Computed values

1. KFePb₂O₆ (R3): PBEsol (remark: not the ground state) transverse acoustic velocity v_T in polycrystalline form 2.033 km s⁻¹, Debye temperature from elastic wave velocities 280.2 K
2. ordered Sr₀.₅Ca₀.₅O₂ (P2/c): BLYP+D3(BJ) transverse acoustic velocity v_T in polycrystalline form 3.211 km s⁻¹, Debye temperature from elastic wave velocities 441.4 K